PBEsol+DMFT run on Mg3CrPt12 in P4/mmm, Ca substituting for Mg (site 1 of 2), 1 in 6 finished: largest lasting magnetic moment of any d shell in the paramagnetic regime = 3.714 μ_B, highest instantaneous on-site magnetic moment of the d electrons = 3.916 μ_B
LDA run on Ni4Zn3Ga in Pmma finished: D(E) averaged from about 0.4 eV below to about 0.4 eV above EF = 0.433 states/eV per atom